r2SCAN meta-GGA run on Ta4GeC2Sb [P-6m2] finished: resistivity × MFP, worst axis = 16.9 ×10⁻¹⁶ Ω m²
r2SCAN meta-GGA run on Mg3Al [I4/mmm] finished: hyperbolic bandwidth = 0.00 eV, average imaginary part of the interband relative permittivity (800–2500 nm) = 54
r2SCAN meta-GGA run on Ti2Fe2IrPdAl2 [P-4m2] finished: formation enthalpy = -0.65 eV/atom
r2SCAN meta-GGA run on ScHfRu2 [P4/mmm] finished: resistivity × MFP, worst axis = 10.8 ×10⁻¹⁶ Ω m²
r2SCAN meta-GGA run on DyNi4P2 [P42/mnm] finished: orbital-resolved DOS at EF for Dy 5d (eV⁻¹ per Dy atom) = 0.52, orbital-resolved DOS at EF for Ni 3d (eV⁻¹ per Ni atom) = 0.86, orbital-resolved DOS at EF for P 3p (eV⁻¹ per P atom) = 0.39
r2SCAN meta-GGA run on BaPd2In2 [P4/nmm] finished: CIE 1976 lightness = 85, CIELAB a* (+ red, − green) = -5, CIELAB b* (+ yellow, − blue) = 21, chroma in the CIE L*a*b* colour space = 21
r2SCAN meta-GGA run on NiInTiS3 [P21/m] finished: magnetization M = 0.00 μB per atom
HSE06 hybrid DFT run on Li2Fe2NpO6 [C2/m] finished: calculated minimum direct energy gap = 1.77 eV